DFT results

formula	symmetry	system	theory	minimum La–As interatomic distance in charge state 0 [Å]	lanthanum displacement from the lattice site in the 0 charge state [Å]
ordered AlSb0.125As0.875	No. 216	La_Al, ordered alloy, 16e, As×4 at 2.48 Å on average	r2SCAN	2.81	0.84